Calculated properties

Task: estimate the r2SCAN result for S at the Σ3 (112)[1-10] CTB in BCC W (solute coverage 1.36 atoms/nm²) (remark: this method missed its lab check).
Answer: segregation energy from its most stable site in bulk W (negative if bound) (most stable site) -0.74 eV